Computed values

[r²SCAN+rVV10] KNdS2(10-14) [R-3m] with a TiN(100) [Fm-3m] overlayer (remark: this method failed a lab check: work of separation): work of separation (WoS) = 0.584 J/m2
[r²SCAN+rVV10] FeRh(100) [Pm-3m] with a TiN(100) [Fm-3m] overlayer: work of separation (WoS) = 3.76 J/m2, shortest interatomic distance across the interface = 1.95 angstrom, Φ(TiN) − Φ(FeRh) = -0.852 eV
[r²SCAN+rVV10] TiC(100) [Fm-3m] with an YB2(10-11) [P6/mmm] overlayer: work of separation (WoS) = 2.64 J/m2, shortest interatomic distance across the interface = 1.66 angstrom, Φ(YB2) − Φ(TiC) = -1.30 eV
[r²SCAN+rVV10] Zr-terminated CaZrO3(010) (orthorhombic perovskite type) covered by Ru(0001) (remark: this method failed a lab check: a work of adhesion's change between two substrates): interfacial cleavage energy = 1.67 J/m2, effective work of adhesion min(W_sep, 2γ_metal) = 1.67 J/m2, contact angle (CA) = 119 deg
[r²SCAN+rVV10] KNdS2(10-14) [R-3m] with a Si3Ge(110) [P-4m2] [diamond structure (100)] overlayer, lattice match 2: work of separation (WoS) = 0.649 J/m2, shortest interatomic distance across the interface = 2.17 angstrom, interface dipole = 1.50 eV
[r²SCAN+rVV10] F-43m CdS(110) on R-3m Ba3P2O8(01-15): work of separation (WoS) = 0.547 J/m2, shortest interatomic distance across the interface = 2.27 angstrom, interface dipole = 0.959 eV
[r²SCAN+rVV10] Pnma Ca2Ge(011) on F-43m AlSb(110): work of separation (WoS) = 1.49 J/m2, shortest interatomic distance across the interface = 2.55 angstrom, interface dipole = -2.16 eV
[r²SCAN+rVV10] WSe2(0001) [P63/mmc] with a RuSb2(010) [Pnnm] overlayer: work of separation (WoS) = 0.333 J/m2, shortest interatomic distance across the interface = 3.62 angstrom, interface dipole = 0.0507 eV